Relaxed structures from a DFT study of RuO4 adsorbed on Ru/Si-terminated CsCl-type RuSi(110) precovered with 12.3 H per nm²

They can include metastable forms and reference structures, such as a clean host or a free molecule. Learned potentials proposed many of the starting structures, and made any amorphous part.

A slab (H12O4Ru33Si32, net moment 1.9 μB), relaxed in rev-vdW-DF2 with the first 32 atoms held:
81
Lattice="10.1525 0 0 -3.3842 9.5719 0 0 0 22.5" pbc="T T F"
Ru 0.846 1.196 6
Si 3.384 1.196 6
Ru 5.922 1.196 6
Si 8.46 1.196 6
Si 0 3.59 6
Ru 2.538 3.59 6
Si 5.076 3.59 6
Ru 7.614 3.59 6
Ru -0.846 5.982 6
Si 1.692 5.982 6
Ru 4.23 5.982 6
Si 6.768 5.982 6
Si -1.692 8.375 6
Ru 0.846 8.375 6
Si 3.384 8.375 6
Ru 5.922 8.375 6
Si 0 0 8.072
Ru 2.538 0 8.072
Si 5.076 0 8.072
Ru 7.614 0 8.072
Ru -0.846 2.393 8.072
Si 1.692 2.393 8.072
Ru 4.23 2.393 8.072
Si 6.768 2.393 8.072
Si -1.692 4.786 8.072
Ru 0.846 4.786 8.072
Si 3.384 4.786 8.072
Ru 5.922 4.786 8.072
Ru -2.538 7.179 8.072
Si 0 7.179 8.072
Ru 2.538 7.179 8.072
Si 5.076 7.179 8.072
Ru 0.86 1.233 10.09
Ru 5.867 1.198 10.074
Si 8.531 1.297 10.104
Ru 7.644 3.615 10.09
Si 3.344 8.319 10.107
Ru 5.942 8.323 10.075
Si 3.373 1.176 10.168
Si 5.114 3.523 10.206
Si 0.018 3.614 10.188
Ru 2.55 3.61 10.153
Ru -0.829 5.999 10.153
Si 1.716 6.016 10.243
Ru 4.253 5.962 10.175
Si 6.753 5.965 10.168
Si -1.767 8.389 10.207
Ru 0.817 8.392 10.175
Ru 7.647 0.047 11.882
Si 1.675 2.374 12.119
Si 8.448 4.763 12.118
Ru -0.82 2.432 12.233
Si 3.373 4.797 12.157
Si 0.014 7.171 12.157
Ru 2.63 7.31 12.175
Ru 4.156 2.337 12.255
Ru 5.91 4.637 12.269
Ru 0.879 4.831 12.277
Ru 7.588 7.089 12.255
Ru -0.984 9.512 12.27
Si 4.947 0.09 12.378
Si 5.206 7.086 12.378
Si 10.004 0.044 12.98
Si 6.855 2.265 12.98
H -0.042 1.993 13.604
H 3.425 2.895 13.6
H 8.66 3.021 13.603
H 1.66 4.333 13.624
H 5.104 5.128 13.604
H 0.142 5.403 13.62
H -1.798 6.584 13.601
H -0.248 8.912 13.601
H 1.653 0.382 13.682
H 4.687 1.83 13.704
H 6.582 4.079 13.677
H 6.927 7.429 13.699
O 4.247 7.258 13.755
O 2.041 8.816 13.756
Ru 4.027 9.284 14.211
O 6.88 1.594 14.509
O 5.979 9.411 14.508

A slab (H12O4Ru33Si32, net moment 2 μB), relaxed in rev-vdW-DF2 with the first 32 atoms held:
81
Lattice="10.1525 0 0 -3.3842 9.5719 0 0 0 22.5" pbc="T T F"
Ru 0.846 1.196 6
Si 3.384 1.196 6
Ru 5.922 1.196 6
Si 8.46 1.196 6
Si 0 3.59 6
Ru 2.538 3.59 6
Si 5.076 3.59 6
Ru 7.614 3.59 6
Ru -0.846 5.982 6
Si 1.692 5.982 6
Ru 4.23 5.982 6
Si 6.768 5.982 6
Si -1.692 8.375 6
Ru 0.846 8.375 6
Si 3.384 8.375 6
Ru 5.922 8.375 6
Si 0 0 8.072
Ru 2.538 0 8.072
Si 5.076 0 8.072
Ru 7.614 0 8.072
Ru -0.846 2.393 8.072
Si 1.692 2.393 8.072
Ru 4.23 2.393 8.072
Si 6.768 2.393 8.072
Si -1.692 4.786 8.072
Ru 0.846 4.786 8.072
Si 3.384 4.786 8.072
Ru 5.922 4.786 8.072
Ru -2.538 7.179 8.072
Si 0 7.179 8.072
Ru 2.538 7.179 8.072
Si 5.076 7.179 8.072
Ru 5.935 8.319 10.046
Ru 0.868 1.234 10.062
Ru 5.832 1.2 10.088
Si 8.533 1.269 10.089
Ru 7.63 3.604 10.087
Ru -0.836 5.988 10.139
Si 6.769 5.954 10.139
Si 3.353 8.341 10.118
Si 3.352 1.162 10.175
Si 5.106 3.516 10.248
Si 0.03 3.634 10.169
Ru 2.533 3.626 10.161
Ru 4.298 5.934 10.218
Si 1.714 6.027 10.247
Si -1.781 8.374 10.206
Ru 0.816 8.378 10.173
Ru 7.671 0.069 11.898
Si 8.468 4.736 12.144
Si 3.343 4.836 12.146
Ru -0.762 2.419 12.169
Si 1.627 2.36 12.166
Ru 7.555 7.03 12.223
Si 0.005 7.193 12.163
Ru 2.652 7.32 12.177
Ru 4.011 2.321 12.316
Ru 0.857 4.887 12.295
Ru -1.012 9.466 12.256
Si 5.1 0.17 12.369
Ru 5.975 4.507 12.439
Si 5.196 7.283 12.355
Si 10.056 0.176 13.036
Si 7.202 2.325 13.104
H 5.105 3.311 13.331
H -0.194 8.719 13.487
H 3.11 2.698 13.622
H 1.659 4.419 13.638
H -1.822 6.561 13.577
H 6.873 7.42 13.648
H 1.692 0.291 13.724
H 4.568 1.579 13.655
H 5.289 5.236 13.712
H 0.149 5.415 13.665
H -0.816 2.542 13.799
O 4.279 7.268 13.781
O 2.064 8.834 13.757
H 6.704 4.302 13.883
Ru 4.054 9.279 14.255
O 6.01 9.461 14.537
O 6.953 1.621 14.573

A slab (H12O4Ru33Si32, net moment 1.8 μB), relaxed in rev-vdW-DF2 with the first 32 atoms held:
81
Lattice="10.1525 0 0 -3.3842 9.5719 0 0 0 22.5" pbc="T T F"
Ru 0.846 1.196 6
Si 3.384 1.196 6
Ru 5.922 1.196 6
Si 8.46 1.196 6
Si 0 3.59 6
Ru 2.538 3.59 6
Si 5.076 3.59 6
Ru 7.614 3.59 6
Ru -0.846 5.982 6
Si 1.692 5.982 6
Ru 4.23 5.982 6
Si 6.768 5.982 6
Si -1.692 8.375 6
Ru 0.846 8.375 6
Si 3.384 8.375 6
Ru 5.922 8.375 6
Si 0 0 8.072
Ru 2.538 0 8.072
Si 5.076 0 8.072
Ru 7.614 0 8.072
Ru -0.846 2.393 8.072
Si 1.692 2.393 8.072
Ru 4.23 2.393 8.072
Si 6.768 2.393 8.072
Si -1.692 4.786 8.072
Ru 0.846 4.786 8.072
Si 3.384 4.786 8.072
Ru 5.922 4.786 8.072
Ru -2.538 7.179 8.072
Si 0 7.179 8.072
Ru 2.538 7.179 8.072
Si 5.076 7.179 8.072
Ru 5.895 1.197 10.045
Ru 0.852 1.234 10.093
Si 8.511 1.284 10.119
Ru 7.644 3.623 10.071
Ru 4.234 5.952 10.122
Ru 5.932 8.325 10.063
Si 3.392 8.372 10.131
Si 3.389 1.177 10.184
Si 5.105 3.516 10.201
Si 0.032 3.628 10.178
Ru 2.553 3.595 10.157
Ru -0.785 5.971 10.171
Si 1.738 6.045 10.232
Si 6.712 5.971 10.169
Si -1.781 8.382 10.235
Ru 0.84 8.387 10.157
Ru 7.676 0.105 11.975
Si 1.671 2.362 12.095
Si 8.272 4.771 12.094
Ru 4.205 2.326 12.245
Si 3.412 4.864 12.155
Ru 7.609 7.023 12.222
Si -0.008 7.175 12.161
Ru 2.678 7.346 12.161
Ru -0.936 9.493 12.234
Ru -0.871 2.557 12.259
Ru 5.839 4.653 12.254
Ru 1.015 4.884 12.327
Si 4.917 0.068 12.414
Si 5.266 7.417 12.491
Si 6.737 2.308 13.018
H -0.459 4.064 13.149
H 1.185 0.177 13.445
Si 9.672 0.452 13.367
H 4.843 5.16 13.48
H 0.462 5.955 13.504
H -1.816 6.418 13.563
H 6.835 7.573 13.582
H 6.476 4.182 13.711
H 1.805 4.459 13.695
H -0.338 9.065 13.684
O 4.248 7.31 13.838
O 1.989 8.799 13.808
H -0.555 2.224 13.867
H 3.632 2.742 13.879
H 4.303 2.2 14.012
Ru 3.864 9.331 14.35
O 6.719 1.66 14.558
O 5.778 9.562 14.856

A slab (H12O4Ru33Si32, net moment 1.3 μB), relaxed in rev-vdW-DF2 with the first 32 atoms held:
81
Lattice="10.1525 0 0 -3.3842 9.5719 0 0 0 22.5" pbc="T T F"
Ru 0.846 1.196 6
Si 3.384 1.196 6
Ru 5.922 1.196 6
Si 8.46 1.196 6
Si 0 3.59 6
Ru 2.538 3.59 6
Si 5.076 3.59 6
Ru 7.614 3.59 6
Ru -0.846 5.982 6
Si 1.692 5.982 6
Ru 4.23 5.982 6
Si 6.768 5.982 6
Si -1.692 8.375 6
Ru 0.846 8.375 6
Si 3.384 8.375 6
Ru 5.922 8.375 6
Si 0 0 8.072
Ru 2.538 0 8.072
Si 5.076 0 8.072
Ru 7.614 0 8.072
Ru -0.846 2.393 8.072
Si 1.692 2.393 8.072
Ru 4.23 2.393 8.072
Si 6.768 2.393 8.072
Si -1.692 4.786 8.072
Ru 0.846 4.786 8.072
Si 3.384 4.786 8.072
Ru 5.922 4.786 8.072
Ru -2.538 7.179 8.072
Si 0 7.179 8.072
Ru 2.538 7.179 8.072
Si 5.076 7.179 8.072
Ru 5.939 1.182 10.034
Ru 4.199 5.951 10.045
Ru 5.951 8.384 10.005
Ru 0.864 1.244 10.093
Ru 7.616 3.631 10.074
Si 3.34 8.318 10.127
Ru 0.767 8.393 10.107
Si 8.456 1.195 10.175
Ru 2.634 3.537 10.224
Si 5.132 3.511 10.232
Si -0.036 3.578 10.196
Ru -0.858 5.99 10.175
Si 1.683 5.981 10.194
Si 6.731 6.067 10.183
Si 3.471 1.19 10.254
Si -1.75 8.445 10.251
Ru 4.288 9.373 12.038
Si 1.575 2.343 12.119
Si 8.372 4.716 12.125
Si 3.38 4.888 12.144
Si -0.017 7.178 12.132
Ru 2.49 7.196 12.11
Ru 9.224 2.342 12.225
Ru 5.86 4.915 12.184
Ru 2.526 0.091 12.322
Ru 0.84 4.72 12.265
Ru 7.577 7.262 12.28
Ru 4.54 2.256 12.38
Si 1.612 9.447 12.839
Si 4.981 7.028 12.904
H 5.861 3.395 13.039
Si 6.925 1.788 13.147
Si 6.57 9.479 13.052
H 8.409 3.019 13.496
H -0.16 1.95 13.607
H 1.621 4.204 13.615
H 0.061 5.312 13.584
H 1.776 0.704 13.652
H -0.235 9.11 13.731
H 5.924 5.075 13.803
H 3.734 2.784 13.89
H -1.989 6.766 13.897
H 4.348 2.229 14.146
H 7.506 7.304 14.064
O 2.132 8.777 14.273
O 4.495 7.238 14.469
Ru 4.123 9.163 14.519
O 6.104 9.438 14.645
O 7.002 1.492 14.765

A slab (H12O4Ru33Si32, net moment 1.4 μB), relaxed in rev-vdW-DF2 with the first 32 atoms held:
81
Lattice="10.1525 0 0 -3.3842 9.5719 0 0 0 22.5" pbc="T T F"
Ru 0.846 1.196 6
Si 3.384 1.196 6
Ru 5.922 1.196 6
Si 8.46 1.196 6
Si 0 3.59 6
Ru 2.538 3.59 6
Si 5.076 3.59 6
Ru 7.614 3.59 6
Ru -0.846 5.982 6
Si 1.692 5.982 6
Ru 4.23 5.982 6
Si 6.768 5.982 6
Si -1.692 8.375 6
Ru 0.846 8.375 6
Si 3.384 8.375 6
Ru 5.922 8.375 6
Si 0 0 8.072
Ru 2.538 0 8.072
Si 5.076 0 8.072
Ru 7.614 0 8.072
Ru -0.846 2.393 8.072
Si 1.692 2.393 8.072
Ru 4.23 2.393 8.072
Si 6.768 2.393 8.072
Si -1.692 4.786 8.072
Ru 0.846 4.786 8.072
Si 3.384 4.786 8.072
Ru 5.922 4.786 8.072
Ru -2.538 7.179 8.072
Si 0 7.179 8.072
Ru 2.538 7.179 8.072
Si 5.076 7.179 8.072
Ru 5.896 1.216 10.008
Si 8.455 1.28 10.101
Ru 7.614 3.635 10.107
Ru 4.248 5.927 10.082
Si 3.33 8.307 10.094
Ru 0.798 8.363 10.088
Ru 5.959 8.386 10.095
Ru 0.809 1.203 10.229
Si 3.456 1.159 10.179
Si 5.125 3.536 10.207
Si -0.006 3.582 10.237
Ru 2.554 3.573 10.19
Ru -0.834 5.969 10.186
Si 1.707 5.99 10.178
Si 6.712 6.018 10.196
Si -1.714 8.372 10.182
Ru 7.529 0.028 11.889
Si 1.829 2.319 12.1
Si 8.415 4.766 12.109
Si 0.068 7.173 12.142
Ru 2.595 7.198 12.085
Si 3.417 4.862 12.151
Ru 4.336 2.308 12.269
Ru 9.171 2.462 12.301
Ru 5.886 4.772 12.301
Ru 7.6 7.16 12.278
Ru -0.81 9.538 12.279
Ru 0.931 4.804 12.357
Si 6.804 9.466 12.402
Si 5.055 7.144 12.808
Si 1.703 9.531 12.752
Si 6.773 2.363 12.957
H 0.504 3.131 13.133
H 1.827 0.568 13.609
H 1.963 4.651 13.632
H -1.763 6.573 13.582
H 8.622 3.152 13.659
H 6.621 4.253 13.674
H 5.153 5.23 13.693
H 0.221 5.445 13.678
H -0.192 9.019 13.7
O 9.57 0.656 13.76
H 7.13 7.613 13.76
H 3.732 2.756 13.886
H 4.413 2.233 14.043
O 2.222 8.987 14.248
Ru 4.155 9.539 14.259
O 4.765 7.67 14.354
O 6.929 1.822 14.521

A slab (H12Ru32Si32), relaxed in rev-vdW-DF2 with the first 32 atoms held:
76
Lattice="10.1525 0 0 -3.3842 9.5719 0 0 0 22.5" pbc="T T F"
Ru 0.846 1.196 6
Si 3.384 1.196 6
Ru 5.922 1.196 6
Si 8.46 1.196 6
Si 0 3.59 6
Ru 2.538 3.59 6
Si 5.076 3.59 6
Ru 7.614 3.59 6
Ru -0.846 5.982 6
Si 1.692 5.982 6
Ru 4.23 5.982 6
Si 6.768 5.982 6
Si -1.692 8.375 6
Ru 0.846 8.375 6
Si 3.384 8.375 6
Ru 5.922 8.375 6
Si 0 0 8.072
Ru 2.538 0 8.072
Si 5.076 0 8.072
Ru 7.614 0 8.072
Ru -0.846 2.393 8.072
Si 1.692 2.393 8.072
Ru 4.23 2.393 8.072
Si 6.768 2.393 8.072
Si -1.692 4.786 8.072
Ru 0.846 4.786 8.072
Si 3.384 4.786 8.072
Ru 5.922 4.786 8.072
Ru -2.538 7.179 8.072
Si 0 7.179 8.072
Ru 2.538 7.179 8.072
Si 5.076 7.179 8.072
Ru 5.878 1.225 10.123
Ru 4.274 5.953 10.122
Ru 5.964 8.343 10.123
Ru 0.804 8.407 10.122
Si 3.384 8.376 10.136
Ru 0.834 1.201 10.158
Si 3.385 1.195 10.197
Si 8.448 1.179 10.182
Si 0 3.59 10.202
Ru 2.53 3.599 10.158
Si 5.076 3.589 10.191
Ru 7.622 3.58 10.158
Ru -0.835 5.977 10.158
Si 1.705 6.001 10.182
Si 6.767 5.982 10.197
Si -1.692 8.375 10.191
Ru 2.569 7.222 12.089
Ru 4.201 9.531 12.09
Si 6.765 2.337 12.175
Si 1.682 2.4 12.174
Si -1.682 4.778 12.174
Si 3.387 4.843 12.174
Si 0.053 7.201 12.174
Si 6.716 9.55 12.175
Ru 2.522 0.01 12.266
Ru 4.213 2.403 12.265
Ru 9.303 2.389 12.282
Ru 0.851 4.793 12.281
Ru 5.937 4.774 12.266
Ru -2.523 7.166 12.265
Si 5.058 7.192 12.302
Si 1.711 9.559 12.302
H 1.762 0.535 13.612
H -0.115 1.836 13.63
H 4.946 1.873 13.627
H 8.539 2.897 13.63
H 3.468 2.952 13.611
H 6.685 4.232 13.612
H 1.615 4.282 13.629
H 0.115 5.344 13.629
H 5.207 5.309 13.627
H -1.757 6.647 13.611
H 6.886 7.68 13.627
H -0.115 9.071 13.627
